Calculated properties

1. GeBi2Te4, 2D form, biaxial in-plane strain ε = -1.6%: MACE-MPA-0 (machine-learned potential) lowest optical phonon at the zone centre (negative if imaginary) 25.48 cm⁻¹
2. PtRb2H6 (space group #225), at the lattice parameters of Cs2PtH6: vdW-DF bulk modulus 7 GPa
3. In3P2As (space group #25): HSE06@PBE calculated band gap 0.86 eV
4. HfCoPtSi2 (space group Cmme): PET-OMat-S (machine-learned potential) formation energy -0.76 eV/atom
5. Ga4Ni9Mn3 (space group #123), ε_biax = +0.8% in the (001) plane: PBE density of states within about 0.4 eV of the Fermi level 0.617 states/eV per atom, spin polarisation near the Fermi level -19.41 %, largest spin moment on one atom 3.400 μB, energy relative to the unstrained cell 0.608 meV/atom, mean in-plane stress, positive in tension 0.895 GPa
6. YSc4N5 (space group #166): PBEsol formation energy -1.99 eV/atom
7. Zn4MnS5 (space group #186): PBE+U magnetic moment 0.50 μB/atom
8. AlIn6As7 (space group #119): PET-OMAD-S (machine-learned potential) volume 27.4 Å³/atom
9. MoTaS4 (space group #6): r²SCAN calculated band gap 0.00 eV
10. Ga2Co (space group #123), at the lattice parameters of AgGa2: r²SCAN density of states within about 0.2 eV of the Fermi level 0.670 states/eV per atom, mean Fermi velocity 3.943 10⁵ m/s, spin polarisation near the Fermi level -44.72 %, largest spin moment on one atom 1.366 μB
11. NiO (space group Fm-3m), -3% biaxial strain in the (110) plane: WC density of states within about 0.2 eV of the Fermi level 0.686 states/eV per atom, mean Fermi velocity 3.242 10⁵ m/s, spin polarisation near the Fermi level -5.20 %, largest spin moment on one atom 1.314 μB [expt.: unstrained NiO (Fm-3m): ordered moment 1.93 μB (for Ni)]
12. Al2CoIr (space group #123), +3.6% [001] uniaxial strain, lateral dimensions fixed: PBEsol magnetic moment 0.06 μB/atom